Q: What does RPBE give for a Si dangling bond bonded to two C atoms and one N atom near the interface between nitrided SiO2 and 4H-SiC(11-20) (0.6 Å into the 4H-SiC from interface 1, total charge 0, reaction: Si-H + HF → Si-F + H2) (remark: one path at one site in one model; not checked against measurements)?
A: The forward barrier is 1.11 eV.

Q: What does LC-ωPBE give for an O₂Si≡Si• centre near the SiO2/Si(001) interface, model 2 (0.9 Å into the amorphous SiO2 from interface 1, total charge 0, reaction: Si• + H2 → Si-H + H) (remark: one path at one site in one model; an end point may not be fully relaxed; the same calculation in HSE06 missed its lab check)?
A: The forward barrier is 0.80 eV, the reverse barrier is 0.11 eV and the reaction energy (final less initial state) is 0.68 eV.